Relaxed structures from a DFT study of CCHCHC adsorbed on Al-terminated Ni2Al3(10-11)

They can include metastable forms and reference structures, such as a clean host or a free molecule. Learned potentials proposed many of the starting structures, and made any amorphous part.

A slab (Al60C4H2Ni30), relaxed in rev-vdW-DF2 with the first 50 atoms held:
96
Lattice="11.7163 0 0 -5.5533 10.3166 0 0 0 25" pbc="T T F"
Al 5.361 1.13 6
Al 1.908 3.193 6
Al -1.546 5.256 6
Al 6.716 7.32 6
Al 3.262 9.383 6
Al 2.685 0.572 6.107
Al 8.154 1.882 6.054
Al -0.769 2.635 6.107
Al 4.7 3.946 6.054
Al 7.493 4.698 6.107
Al 1.246 6.009 6.054
Al 4.039 6.762 6.107
Al -2.208 8.072 6.054
Al 0.585 8.825 6.107
Al 6.055 10.136 6.054
Ni 9.837 0.777 7.418
Ni 6.383 2.841 7.418
Ni 2.929 4.904 7.418
Ni -0.524 6.967 7.418
Ni -3.978 9.031 7.418
Ni 7.162 0.221 7.528
Ni 3.708 2.284 7.528
Ni 0.254 4.348 7.528
Ni -3.2 6.411 7.528
Ni 5.063 8.474 7.528
Al 2.598 0.427 8.839
Al -0.856 2.49 8.839
Al 7.407 4.553 8.839
Al 3.953 6.617 8.839
Al 0.499 8.68 8.839
Al 5.391 1.179 8.892
Al 8.184 1.932 8.946
Al 1.937 3.243 8.892
Al 4.73 3.995 8.946
Al -1.517 5.306 8.892
Al 1.276 6.059 8.946
Al 6.746 7.369 8.892
Al -2.178 8.122 8.946
Al 3.292 9.433 8.892
Al 6.085 10.185 8.946
Ni 7.074 0.074 10.257
Ni 3.62 2.138 10.257
Ni 0.166 4.201 10.257
Ni -3.287 6.264 10.257
Ni 4.975 8.328 10.257
Ni 0.945 1.582 10.366
Ni 9.207 3.645 10.366
Ni 5.753 5.708 10.366
Ni 2.299 7.771 10.366
Ni -1.155 9.835 10.366
Al 4.654 3.872 11.635
Al 1.196 5.922 11.649
Al 6.012 10.054 11.641
Al 2.6 0.446 11.709
Al 8.098 1.784 11.661
Al -0.826 2.529 11.739
Al 7.415 4.581 11.717
Al -1.486 5.359 11.732
Al 3.968 6.631 11.699
Al -2.263 7.969 11.685
Al 0.528 8.731 11.737
Al 5.401 1.239 11.754
Al 1.972 3.285 11.762
Al 6.761 7.405 11.785
Al 3.334 9.466 11.767
Ni -0.452 7.044 13.149
Ni -1.272 9.684 13.133
Ni 0.808 1.383 13.213
Ni 9.1 3.464 13.154
Ni 3.004 5.004 13.249
Ni 5.66 5.508 13.207
Ni 2.205 7.613 13.182
Ni 9.874 0.846 13.308
Ni 6.415 2.928 13.274
Ni -3.898 9.095 13.309
Al 5.4 1.06 14.447
Al 1.786 3.246 14.439
Al 4.479 3.638 14.417
Al -1.465 5.233 14.387
Al 4.135 6.891 14.425
Al 5.853 9.754 14.407
Al 2.73 0.692 14.464
Al 8.02 1.721 14.487
Al -0.794 2.637 14.535
Al 7.572 4.717 14.51
Al 1.19 5.876 14.489
Al 6.837 7.224 14.492
Al 3.115 9.409 14.476
Al -2.255 7.986 14.637
Al 0.472 8.753 14.586
C 0.141 4.246 15.307
C -0.655 7.139 15.389
C 0.421 5.106 16.48
C 0.028 6.449 16.49
H 1.01 4.743 17.331
H 0.309 7.044 17.367

A slab (Al60C4H2Ni30), relaxed in rev-vdW-DF2 with the first 50 atoms held:
96
Lattice="11.7163 0 0 -5.5533 10.3166 0 0 0 25" pbc="T T F"
Al 5.361 1.13 6
Al 1.908 3.193 6
Al -1.546 5.256 6
Al 6.716 7.32 6
Al 3.262 9.383 6
Al 2.685 0.572 6.107
Al 8.154 1.882 6.054
Al -0.769 2.635 6.107
Al 4.7 3.946 6.054
Al 7.493 4.698 6.107
Al 1.246 6.009 6.054
Al 4.039 6.762 6.107
Al -2.208 8.072 6.054
Al 0.585 8.825 6.107
Al 6.055 10.136 6.054
Ni 9.837 0.777 7.418
Ni 6.383 2.841 7.418
Ni 2.929 4.904 7.418
Ni -0.524 6.967 7.418
Ni -3.978 9.031 7.418
Ni 7.162 0.221 7.528
Ni 3.708 2.284 7.528
Ni 0.254 4.348 7.528
Ni -3.2 6.411 7.528
Ni 5.063 8.474 7.528
Al 2.598 0.427 8.839
Al -0.856 2.49 8.839
Al 7.407 4.553 8.839
Al 3.953 6.617 8.839
Al 0.499 8.68 8.839
Al 5.391 1.179 8.892
Al 8.184 1.932 8.946
Al 1.937 3.243 8.892
Al 4.73 3.995 8.946
Al -1.517 5.306 8.892
Al 1.276 6.059 8.946
Al 6.746 7.369 8.892
Al -2.178 8.122 8.946
Al 3.292 9.433 8.892
Al 6.085 10.185 8.946
Ni 7.074 0.074 10.257
Ni 3.62 2.138 10.257
Ni 0.166 4.201 10.257
Ni -3.287 6.264 10.257
Ni 4.975 8.328 10.257
Ni 0.945 1.582 10.366
Ni 9.207 3.645 10.366
Ni 5.753 5.708 10.366
Ni 2.299 7.771 10.366
Ni -1.155 9.835 10.366
Al 8.111 1.801 11.641
Al 1.199 5.936 11.635
Al -2.258 7.985 11.649
Al 2.627 0.478 11.737
Al -0.853 2.509 11.709
Al 4.644 3.847 11.661
Al 7.436 4.592 11.739
Al 3.96 6.644 11.717
Al 6.776 7.422 11.732
Al 0.513 8.694 11.7
Al 5.999 10.032 11.685
Al 5.434 1.212 11.767
Al 1.947 3.303 11.755
Al -1.482 5.348 11.763
Al 3.307 9.468 11.785
Ni 0.828 1.43 13.134
Ni -3.907 9.107 13.149
Ni 9.07 3.446 13.213
Ni 5.645 5.526 13.153
Ni 2.205 7.57 13.207
Ni -1.25 9.676 13.183
Ni 9.918 0.842 13.309
Ni 6.42 2.909 13.308
Ni 2.961 4.991 13.274
Ni -0.452 7.067 13.25
Al 7.952 1.501 14.407
Al 1.947 3.122 14.447
Al -1.67 5.309 14.44
Al 1.024 5.7 14.415
Al 6.796 7.296 14.386
Al 0.68 8.954 14.426
Al 5.215 1.155 14.476
Al -0.723 2.756 14.463
Al 4.566 3.784 14.487
Al 7.467 4.7 14.536
Al 4.118 6.78 14.51
Al -2.266 7.939 14.49
Al 3.382 9.287 14.491
Al 2.57 0.498 14.588
Al 6.006 10.048 14.637
C -3.315 6.308 15.307
C -4.108 9.202 15.39
C -3.039 7.167 16.483
C -3.43 8.509 16.492
H -2.453 6.803 17.335
H -3.15 9.103 17.372

A slab (Al60C4H2Ni30), relaxed in rev-vdW-DF2 with the first 50 atoms held:
96
Lattice="11.7163 0 0 -5.5533 10.3166 0 0 0 25" pbc="T T F"
Al 5.361 1.13 6
Al 1.908 3.193 6
Al -1.546 5.256 6
Al 6.716 7.32 6
Al 3.262 9.383 6
Al 2.685 0.572 6.107
Al 8.154 1.882 6.054
Al -0.769 2.635 6.107
Al 4.7 3.946 6.054
Al 7.493 4.698 6.107
Al 1.246 6.009 6.054
Al 4.039 6.762 6.107
Al -2.208 8.072 6.054
Al 0.585 8.825 6.107
Al 6.055 10.136 6.054
Ni 9.837 0.777 7.418
Ni 6.383 2.841 7.418
Ni 2.929 4.904 7.418
Ni -0.524 6.967 7.418
Ni -3.978 9.031 7.418
Ni 7.162 0.221 7.528
Ni 3.708 2.284 7.528
Ni 0.254 4.348 7.528
Ni -3.2 6.411 7.528
Ni 5.063 8.474 7.528
Al 2.598 0.427 8.839
Al -0.856 2.49 8.839
Al 7.407 4.553 8.839
Al 3.953 6.617 8.839
Al 0.499 8.68 8.839
Al 5.391 1.179 8.892
Al 8.184 1.932 8.946
Al 1.937 3.243 8.892
Al 4.73 3.995 8.946
Al -1.517 5.306 8.892
Al 1.276 6.059 8.946
Al 6.746 7.369 8.892
Al -2.178 8.122 8.946
Al 3.292 9.433 8.892
Al 6.085 10.185 8.946
Ni 7.074 0.074 10.257
Ni 3.62 2.138 10.257
Ni 0.166 4.201 10.257
Ni -3.287 6.264 10.257
Ni 4.975 8.328 10.257
Ni 0.945 1.582 10.366
Ni 9.207 3.645 10.366
Ni 5.753 5.708 10.366
Ni 2.299 7.771 10.366
Ni -1.155 9.835 10.366
Al 8.082 1.762 11.629
Al -1.459 5.403 11.614
Al 1.232 5.916 11.646
Al -2.282 8.015 11.646
Al 2.596 0.455 11.734
Al -0.828 2.505 11.713
Al 4.626 3.881 11.665
Al 7.406 4.584 11.713
Al 3.979 6.629 11.734
Al 0.54 8.749 11.71
Al 6.033 10.039 11.665
Al 5.395 1.232 11.766
Al 3.336 9.461 11.766
Al 1.943 3.267 11.85
Al 6.764 7.386 11.85
Ni 9.067 3.41 13.035
Ni -0.443 7.104 13.106
Ni 2.222 7.594 13.207
Ni -1.274 9.682 13.207
Ni 9.903 0.815 13.293
Ni 0.789 1.436 13.272
Ni 6.385 2.916 13.293
Ni 2.929 5.017 13.324
Ni 5.698 5.502 13.271
Ni -3.879 9.084 13.324
Al -1.558 5.237 14.117
Al 8.029 1.673 14.436
Al 4.433 3.64 14.446
Al 5.913 9.755 14.446
Al 2.7 0.722 14.492
Al 5.374 1.085 14.486
Al -0.89 2.695 14.493
Al 7.603 4.62 14.492
Al 1.022 5.882 14.488
Al 4.165 6.846 14.492
Al -2.213 7.815 14.488
Al 0.578 8.813 14.508
Al 3.216 9.373 14.486
Al 1.676 3.319 14.634
Al 6.936 7.176 14.633
C -0.171 4.416 15.393
C -2.939 6.069 15.392
C -0.923 4.948 16.601
C -2.114 5.66 16.601
H -0.483 4.774 17.591
H -2.474 5.966 17.592
